crystal, symmetry, system, method, remark, result
Ba10LaEu, I4/mmm, -, r²SCAN, -, density of states within about 0.4 eV of the Fermi level 1.494 states/eV per atom; spin polarisation near the Fermi level 16.15 %; largest spin moment on one atom 7.269 μB
L21 Co₂MnTi, -, with the lattice vectors of MnCo₂Sn, PBEsol, -, density of states within about 0.2 eV of the Fermi level 0.524 states/eV per atom; mean Fermi velocity 2.981 10⁵ m/s; spin polarisation near the Fermi level 64.62 %; largest spin moment on one atom 3.156 μB
cubic ordered Hf₀.₅Zr₀.₅Pd₂, F-43m, -, MACE-MPA-0 (machine-learned potential), -, energy of formation -0.46 eV/atom
orthorhombic CGe₃Si₆, Imm2, -, PET-OMAD-S (machine-learned potential), -, elastic Debye temperature 485.1 K
B11 AgTi, P4/nmm, shear strain of +3.6% between the [100] and [001] directions, EAM (force field), -, lowest optical phonon at the zone centre (negative if imaginary) 80.86 cm⁻¹
tetragonal Al₂NiPt, I-4m2, -, r²SCAN, -, phonon-limited resistivity at 300 K 10.6 μΩ cm
YMgPd6, P4/mmm, on the lattice of CaMgPd6, HSE06, -, density of states within about 0.2 eV of the Fermi level 0.523 states/eV per atom
GaAl3P3Sb, Cm, -, HSE06, -, shortest distance from Al to its first shell of neighbours 2.360 Å; longest distance from Al to its first shell of neighbours 2.597 Å
BeCdSe2, Pmn21, -, PBEsol, doubtful, hole mass (harmonic mean over directions) 0.711 m_e
monoclinic AuLiRb₂Se₂, C2/m, -, WC, -, hole mass (harmonic mean over directions) 1.184 m_e
monoclinic HfO₄Sn, C2/c, -, MACE-MPA-0 (machine-learned potential), -, volume 11.6 Å³/atom
tetragonal CaLiN, P4₂/mmc, -, PBEsol, without LO-TO splitting, top optical phonon 753 cm-1